β-trisilicon tetranitride, substitutional Ge impurity at the N site, N site in a shell of 3 Si, mean radius 1.74 Å, charge states -2 and -3 with net moments of 1 μB and 0 μB respectively by HSE (remark: it has rearranged away from the named sites; one charge is never the lowest (negative U); from an extrapolated curve; such barriers missed their lab check, and real ones can be far lower) -> classical thermal barrier for hole capture from the 1D configuration-coordinate model, starting charge state -3 2.25 eV